Calculated properties

bare monoclinic HfO2(-111), C atom (in C6H18N3Sn; bonded to 3 H and N; C-N 1.45 Å) of the adsorbed product of the step Sn(NMe2)4 → Sn(NMe2)3* + NMe2*, coverage 0.76 per nm² by r2SCAN+rVV10 (remark: the product may have lower forms) => d_min(C–H) 1.09 Å, maximum C–H bond length 1.10 Å, z − z(top heavy atom of the adsorbate-free surface) 3.0 Å
Si(100)-(2×1) with one OH and one H coadsorbed on each dimer in a non-alternating arrangement along the row, C atom (in C4H12O4Ti; bonded to 3 H and O; C-O 1.40 Å; one of 3 alike) of reacted Ti(OMe)4 (turned into C4H13O5Ti (with OH from the slab, on Si)), coverage 0.85 per nm² by r2SCAN+rVV10 (remark: the surface is metastable, as it has a lower form; other products may be lower) => d_min(C–H) 1.09 Å, maximum C–H bond length 1.10 Å, z − z(top heavy atom of the adsorbate-free surface) 2.7 Å
bare Re(0001) surface, C atom (in C3H9Si; bonded to 3 H and Si; one of 2 alike) of the adsorbed product of the step SiMe3(NMe2) → SiMe3* + NMe2*, coverage 0.95 per nm² by r2SCAN+rVV10 (remark: the product may have lower forms) => d_min(C–H) 1.09 Å, maximum C–H bond length 1.10 Å, d_C-Si 1.91 Å, z − z(top heavy atom of the adsorbate-free surface) 3.2 Å
surface-hydroxylated anatase TiO₂(001) (4.7 OH_t/nm²), C atom (bonded to 3 H and Al; one of 3 alike) of intact adsorbed AlMe3, coverage 0.78 per nm² by r2SCAN+rVV10 (remark: the real surface's full reconstruction is left out; at best metastable, as a reacted form is lower) => d_min(C–H) 1.09 Å, maximum C–H bond length 1.10 Å, d_C-Al 1.99 Å, z − z(top heavy atom of the adsorbate-free surface) 1.9 Å